Task: estimate the TASK result for V_O with added S near the a-La2O3/a-SiO2 interface (distance from interface 1 into the amorphous La2O3: 1.8 Å) (remark: one site in one model; a metastable level in HSE06; the passivant doesn't stay bonded at the defect; the defect moves or rebonds away from this site; includes a wider rearrangement of the stack; an unsure charge correction; its depth differs with its charge; the same calculation in HSE06 missed its lab check).
Answer: defect level (+6/+5) above E_V of a-La2O3 3.05 eV